Computed values

| Crystal | Space group | System | Method | Remark | Result |
|---|---|---|---|---|---|
| hexagonal PdYZn | P-62m | r2SCAN-optimized geometry | r2SCAN+SOC + Boltzmann transport with a constant mean free path | the same calculation in r2SCAN missed its lab check; a component's sign depends on the scattering that is assumed; so anisotropic that a polycrystal's value can lie far from the mean | weak-field ordinary Hall coefficient at 295 K with the magnetic field along the a axis -2.13 ×10⁻¹⁰ m³/C; 295 K low-field ordinary Hall coefficient (B along c, electrons negative, holes positive) 0.652 ×10⁻¹⁰ m³/C; orientationally averaged weak-field ordinary Hall coefficient at 295 K -1.20 ×10⁻¹⁰ m³/C |
| orthorhombic B3C2Nb4 | Cmcm | r²SCAN geometry, c < a < b setting | r2SCAN+SOC + Boltzmann transport with a constant mean free path | the same calculation in r2SCAN missed its lab check; so anisotropic that a polycrystal's value can lie far from the mean | weak-field ordinary Hall coefficient at 295 K with the magnetic field along the a axis -4.70 ×10⁻¹⁰ m³/C; ordinary low-field Hall coefficient RH for B ∥ b at 295 K (negative for electrons) -5.62 ×10⁻¹⁰ m³/C; 295 K low-field ordinary Hall coefficient (B along c, electrons negative, holes positive) -5.02 ×10⁻¹⁰ m³/C; orientationally averaged weak-field ordinary Hall coefficient at 295 K -5.11 ×10⁻¹⁰ m³/C |
| D024 TiPt3 | P63/mmc | r2SCAN structure | LAK + Boltzmann transport with a constant relaxation time | the same calculation in r2SCAN missed its lab check on Hall coefficients for a constant mean free path | weak-field ordinary Hall coefficient at 295 K with the magnetic field along the a axis 69.6 ×10⁻¹⁰ m³/C; 295 K low-field ordinary Hall coefficient (B along c, electrons negative, holes positive) 156 ×10⁻¹⁰ m³/C; orientationally averaged weak-field ordinary Hall coefficient at 295 K 98.5 ×10⁻¹⁰ m³/C |
| cubic CRu3Zr | Pm-3m | r2SCAN-optimized geometry | PBEsol + Boltzmann transport with a constant mean free path | the same calculation in r2SCAN missed its lab check; the mean Hall coefficient's sign depends on the scattering that is assumed | weak-field ordinary Hall coefficient at 295 K -0.186 ×10⁻¹⁰ m³/C |
| LiPt3B | P-62m | r2SCAN structure | PBEsol + Boltzmann transport with a constant relaxation time | the same calculation in r2SCAN missed its lab check on Hall coefficients for a constant mean free path; so anisotropic that a polycrystal's value can lie far from the mean | weak-field ordinary Hall coefficient at 295 K with the magnetic field along the a axis 1.48 ×10⁻¹⁰ m³/C; 295 K low-field ordinary Hall coefficient (B along c, electrons negative, holes positive) -1.93 ×10⁻¹⁰ m³/C; orientationally averaged weak-field ordinary Hall coefficient at 295 K 0.339 ×10⁻¹⁰ m³/C |
| antiperovskite CLa3Pb | - | r2SCAN-optimized geometry | HSE06 + Boltzmann transport with a constant mean free path | the same calculation in r2SCAN missed its lab check | weak-field ordinary Hall coefficient at 295 K -8.21 ×10⁻¹⁰ m³/C |
| NiAs-type BiRh | - | r2SCAN-optimized geometry | LAK + Boltzmann transport with a constant relaxation time | the same calculation in r2SCAN missed its lab check on Hall coefficients for a constant mean free path; the lattice has imaginary phonons at 295 K in one or more functionals; the mean Hall coefficient's sign depends on the scattering that is assumed | weak-field ordinary Hall coefficient at 295 K with the magnetic field along the a axis 0.500 ×10⁻¹⁰ m³/C; 295 K low-field ordinary Hall coefficient (B along c, electrons negative, holes positive) 1.12 ×10⁻¹⁰ m³/C; orientationally averaged weak-field ordinary Hall coefficient at 295 K 0.707 ×10⁻¹⁰ m³/C |
| cubic Li2PtSb | F-43m | r2SCAN-optimized geometry | PBEsol + Boltzmann transport with a constant relaxation time | the same calculation in r2SCAN missed its lab check on Hall coefficients for a constant mean free path | weak-field ordinary Hall coefficient at 295 K 2.18 ×10⁻¹⁰ m³/C |
| Ba2Pd | Pnma | r2SCAN structure, axes b < a < c | r2SCAN+SOC + Boltzmann transport with a constant mean free path | the same calculation in r2SCAN missed its lab check; so anisotropic that a polycrystal's value can lie far from the mean | weak-field ordinary Hall coefficient at 295 K with the magnetic field along the a axis 7.76 ×10⁻¹⁰ m³/C; ordinary low-field Hall coefficient RH for B ∥ b at 295 K (negative for electrons) 7.12 ×10⁻¹⁰ m³/C; 295 K low-field ordinary Hall coefficient (B along c, electrons negative, holes positive) 2.77 ×10⁻¹⁰ m³/C; orientationally averaged weak-field ordinary Hall coefficient at 295 K 5.88 ×10⁻¹⁰ m³/C |
| ilmenite silver bismuthate | - | r2SCAN-optimized geometry | r2SCAN+SOC + Boltzmann transport with a constant relaxation time | the same calculation in r2SCAN missed its lab check on Hall coefficients for a constant mean free path; its Fermi surface is small, so slight doping could change this greatly | weak-field ordinary Hall coefficient at 295 K with the magnetic field along the a axis -218 ×10⁻¹⁰ m³/C; 295 K low-field ordinary Hall coefficient (B along c, electrons negative, holes positive) -252 ×10⁻¹⁰ m³/C; orientationally averaged weak-field ordinary Hall coefficient at 295 K -230 ×10⁻¹⁰ m³/C |
| cubic AuCa3N | Pm-3m | r2SCAN-optimized geometry | LAK + Boltzmann transport with a constant mean free path | the same calculation in r2SCAN missed its lab check; the mean Hall coefficient's sign depends on the scattering that is assumed | weak-field ordinary Hall coefficient at 295 K -1.23 ×10⁻¹⁰ m³/C |
| rhombohedral C5Ti8 | R-3m | r2SCAN-optimized geometry | LAK + Boltzmann transport with a constant relaxation time | the same calculation in r2SCAN missed its lab check on Hall coefficients for a constant mean free path | weak-field ordinary Hall coefficient at 295 K with the magnetic field along the a axis 6.91 ×10⁻¹⁰ m³/C; 295 K low-field ordinary Hall coefficient (B along c, electrons negative, holes positive) 2.37 ×10⁻¹⁰ m³/C; orientationally averaged weak-field ordinary Hall coefficient at 295 K 5.40 ×10⁻¹⁰ m³/C |
| NiP3 | Im-3 | r2SCAN structure | HSE06 + Boltzmann transport with a constant relaxation time | the same calculation in r2SCAN missed its lab check on Hall coefficients for a constant mean free path | weak-field ordinary Hall coefficient at 295 K 3.84 ×10⁻¹⁰ m³/C |
| hexagonal Au4In6K | P-6m2 | r2SCAN-optimized geometry | r2SCAN+SOC + Boltzmann transport with a constant mean free path | the same calculation in r2SCAN missed its lab check | weak-field ordinary Hall coefficient at 295 K with the magnetic field along the a axis 1.26 ×10⁻¹⁰ m³/C; 295 K low-field ordinary Hall coefficient (B along c, electrons negative, holes positive) 8.29 ×10⁻¹⁰ m³/C; orientationally averaged weak-field ordinary Hall coefficient at 295 K 3.60 ×10⁻¹⁰ m³/C |
| LaAuSb | P63/mmc | r2SCAN structure | r2SCAN + Boltzmann transport with a constant relaxation time | this method missed its lab check on Hall coefficients for a constant mean free path; without dispersion, so weakly bound layers or chains may lie too far apart; its Fermi surface is small, so slight doping could change this greatly | weak-field ordinary Hall coefficient at 295 K with the magnetic field along the a axis 150 ×10⁻¹⁰ m³/C; 295 K low-field ordinary Hall coefficient (B along c, electrons negative, holes positive) 218 ×10⁻¹⁰ m³/C; orientationally averaged weak-field ordinary Hall coefficient at 295 K 173 ×10⁻¹⁰ m³/C |
| Pt2Mo-type VNi2 | Immm | axes a < b < c | r2SCAN + Boltzmann transport with electron-phonon scattering | this method missed its lab check on Hall coefficients for a constant mean free path; so anisotropic that a polycrystal's value can lie far from the mean | weak-field ordinary Hall coefficient at 295 K with the magnetic field along the a axis 1.39 ×10⁻¹⁰ m³/C; ordinary low-field Hall coefficient RH for B ∥ b at 295 K (negative for electrons) 0.715 ×10⁻¹⁰ m³/C; 295 K low-field ordinary Hall coefficient (B along c, electrons negative, holes positive) 1.85 ×10⁻¹⁰ m³/C; orientationally averaged weak-field ordinary Hall coefficient at 295 K 1.32 ×10⁻¹⁰ m³/C; phonon-limited Hall mobility at 295 K from direction-averaged transport coefficients 9.1 cm²/Vs |
| tetragonal As2LuNi4 | P42/mnm | r2SCAN-optimized geometry | r2SCAN + Boltzmann transport with a constant relaxation time | this method missed its lab check on Hall coefficients for a constant mean free path; the mean Hall coefficient's sign depends on the scattering that is assumed; so anisotropic that a polycrystal's value can lie far from the mean | weak-field ordinary Hall coefficient at 295 K with the magnetic field along the a axis 0.939 ×10⁻¹⁰ m³/C; 295 K low-field ordinary Hall coefficient (B along c, electrons negative, holes positive) 6.18 ×10⁻¹⁰ m³/C; orientationally averaged weak-field ordinary Hall coefficient at 295 K 2.69 ×10⁻¹⁰ m³/C |
| Ta2N | P-31m | r2SCAN structure | r2SCAN+SOC + Boltzmann transport with a constant mean free path | the same calculation in r2SCAN missed its lab check; so anisotropic that a polycrystal's value can lie far from the mean | weak-field ordinary Hall coefficient at 295 K with the magnetic field along the a axis -0.654 ×10⁻¹⁰ m³/C; 295 K low-field ordinary Hall coefficient (B along c, electrons negative, holes positive) -0.058 ×10⁻¹⁰ m³/C; orientationally averaged weak-field ordinary Hall coefficient at 295 K -0.456 ×10⁻¹⁰ m³/C |
| TiNiSi-type LaPdSn | - | r2SCAN-relaxed structure, b < a < c | HSE06 + Boltzmann transport with a constant relaxation time | the same calculation in r2SCAN missed its lab check on Hall coefficients for a constant mean free path | weak-field ordinary Hall coefficient at 295 K with the magnetic field along the a axis 5.45 ×10⁻¹⁰ m³/C; ordinary low-field Hall coefficient RH for B ∥ b at 295 K (negative for electrons) 0.009 ×10⁻¹⁰ m³/C; 295 K low-field ordinary Hall coefficient (B along c, electrons negative, holes positive) 7.22 ×10⁻¹⁰ m³/C; orientationally averaged weak-field ordinary Hall coefficient at 295 K 4.22 ×10⁻¹⁰ m³/C |
| tetragonal Ni12P5 | I4/m | r2SCAN-optimized geometry | LAK + Boltzmann transport with a constant mean free path | the same calculation in r2SCAN missed its lab check | weak-field ordinary Hall coefficient at 295 K with the magnetic field along the a axis 0.519 ×10⁻¹⁰ m³/C; 295 K low-field ordinary Hall coefficient (B along c, electrons negative, holes positive) 0.341 ×10⁻¹⁰ m³/C; orientationally averaged weak-field ordinary Hall coefficient at 295 K 0.460 ×10⁻¹⁰ m³/C |
| tetragonal BC2Sc2 | I4/mmm | r2SCAN-optimized geometry | r2SCAN + Boltzmann transport with a constant mean free path | this method missed its lab check; a component's sign depends on the scattering that is assumed; the bands' parts of the mean Hall coefficient nearly cancel, so unequal scattering could change even its sign | weak-field ordinary Hall coefficient at 295 K with the magnetic field along the a axis 0.146 ×10⁻¹⁰ m³/C; 295 K low-field ordinary Hall coefficient (B along c, electrons negative, holes positive) -1.03 ×10⁻¹⁰ m³/C; orientationally averaged weak-field ordinary Hall coefficient at 295 K -0.248 ×10⁻¹⁰ m³/C |
| Mg3Hg | P63/mmc | r2SCAN structure | r2SCAN + Boltzmann transport with a constant relaxation time | this method missed its lab check on Hall coefficients for a constant mean free path; a component's sign depends on the scattering that is assumed | weak-field ordinary Hall coefficient at 295 K with the magnetic field along the a axis -5.28 ×10⁻¹⁰ m³/C; 295 K low-field ordinary Hall coefficient (B along c, electrons negative, holes positive) 1.87 ×10⁻¹⁰ m³/C; orientationally averaged weak-field ordinary Hall coefficient at 295 K -2.90 ×10⁻¹⁰ m³/C |
| trigonal Pd13Tl9 | P-3m1 | r2SCAN-optimized geometry | HSE06 + Boltzmann transport with a constant relaxation time | the same calculation in r2SCAN missed its lab check on Hall coefficients for a constant mean free path; a component's sign depends on the scattering that is assumed | weak-field ordinary Hall coefficient at 295 K with the magnetic field along the a axis -6.05 ×10⁻¹⁰ m³/C; 295 K low-field ordinary Hall coefficient (B along c, electrons negative, holes positive) -0.729 ×10⁻¹⁰ m³/C; orientationally averaged weak-field ordinary Hall coefficient at 295 K -4.27 ×10⁻¹⁰ m³/C |
| MgZn2-type Os2Sc | - | r2SCAN-optimized geometry | LAK + Boltzmann transport with a constant relaxation time | the same calculation in r2SCAN missed its lab check on Hall coefficients for a constant mean free path; a component's sign depends on the scattering that is assumed; so anisotropic that a polycrystal's value can lie far from the mean | weak-field ordinary Hall coefficient at 295 K with the magnetic field along the a axis 0.570 ×10⁻¹⁰ m³/C; 295 K low-field ordinary Hall coefficient (B along c, electrons negative, holes positive) 0.271 ×10⁻¹⁰ m³/C; orientationally averaged weak-field ordinary Hall coefficient at 295 K 0.470 ×10⁻¹⁰ m³/C |
| monoclinic CaPtSi | P21/c | r2SCAN-relaxed structure, b < a < c | LAK + Boltzmann transport with a constant mean free path | the same calculation in r2SCAN missed its lab check; a component's sign depends on the scattering that is assumed | orientationally averaged weak-field ordinary Hall coefficient at 295 K 2.77 ×10⁻¹⁰ m³/C |
| tetragonal H4Li4Rh | I4/m | r2SCAN-optimized geometry | LAK + Boltzmann transport with a constant relaxation time | the same calculation in r2SCAN missed its lab check on Hall coefficients for a constant mean free path; a component's sign depends on the scattering that is assumed | weak-field ordinary Hall coefficient at 295 K with the magnetic field along the a axis 0.405 ×10⁻¹⁰ m³/C; 295 K low-field ordinary Hall coefficient (B along c, electrons negative, holes positive) -7.97 ×10⁻¹⁰ m³/C; orientationally averaged weak-field ordinary Hall coefficient at 295 K -2.39 ×10⁻¹⁰ m³/C |
| distorted 1T-niobium ditelluride | - | r2SCAN-optimized geometry with lattice parameters b < c < a | PBEsol + Boltzmann transport with a constant mean free path | the same calculation in r2SCAN missed its lab check; without dispersion, so weakly bound layers or chains may lie too far apart; so anisotropic that a polycrystal's value can lie far from the mean | orientationally averaged weak-field ordinary Hall coefficient at 295 K 0.240 ×10⁻¹⁰ m³/C |
| AlTi4N3 | P63/mmc | r2SCAN structure | LAK + Boltzmann transport with a constant mean free path | the same calculation in r2SCAN missed its lab check; a component's sign depends on the scattering that is assumed | weak-field ordinary Hall coefficient at 295 K with the magnetic field along the a axis 3.17 ×10⁻¹⁰ m³/C; 295 K low-field ordinary Hall coefficient (B along c, electrons negative, holes positive) -17.2 ×10⁻¹⁰ m³/C; orientationally averaged weak-field ordinary Hall coefficient at 295 K -3.60 ×10⁻¹⁰ m³/C |
| orthorhombic Mg2PdSr | Cmcm | geometry optimized at the r²SCAN level, axis convention a < c < b | r2SCAN+SOC + Boltzmann transport with a constant mean free path | the same calculation in r2SCAN missed its lab check; a component's sign depends on the scattering that is assumed; so anisotropic that a polycrystal's value can lie far from the mean | weak-field ordinary Hall coefficient at 295 K with the magnetic field along the a axis -1.02 ×10⁻¹⁰ m³/C; ordinary low-field Hall coefficient RH for B ∥ b at 295 K (negative for electrons) -2.99 ×10⁻¹⁰ m³/C; 295 K low-field ordinary Hall coefficient (B along c, electrons negative, holes positive) 0.170 ×10⁻¹⁰ m³/C; orientationally averaged weak-field ordinary Hall coefficient at 295 K -1.28 ×10⁻¹⁰ m³/C |
| CsCl-type LiAg | Pm-3m | r2SCAN structure | r2SCAN + Boltzmann transport with a constant relaxation time | this method missed its lab check on Hall coefficients for a constant mean free path | weak-field ordinary Hall coefficient at 295 K -0.670 ×10⁻¹⁰ m³/C |
| AlB2-type titanium diboride | P6/mmm | r2SCAN-optimized geometry | PBEsol + Boltzmann transport with a constant mean free path | the same calculation in r2SCAN missed its lab check | weak-field ordinary Hall coefficient at 295 K with the magnetic field along the a axis -23.2 ×10⁻¹⁰ m³/C; 295 K low-field ordinary Hall coefficient (B along c, electrons negative, holes positive) -15.2 ×10⁻¹⁰ m³/C; orientationally averaged weak-field ordinary Hall coefficient at 295 K -20.5 ×10⁻¹⁰ m³/C |
| LuOsB2 | Pnma | r2SCAN structure, axes b < a < c | LAK + Boltzmann transport with a constant mean free path | the same calculation in r2SCAN missed its lab check; a component's sign depends on the scattering that is assumed | weak-field ordinary Hall coefficient at 295 K with the magnetic field along the a axis -12.8 ×10⁻¹⁰ m³/C; ordinary low-field Hall coefficient RH for B ∥ b at 295 K (negative for electrons) 8.58 ×10⁻¹⁰ m³/C; 295 K low-field ordinary Hall coefficient (B along c, electrons negative, holes positive) 1.30 ×10⁻¹⁰ m³/C; orientationally averaged weak-field ordinary Hall coefficient at 295 K -0.962 ×10⁻¹⁰ m³/C |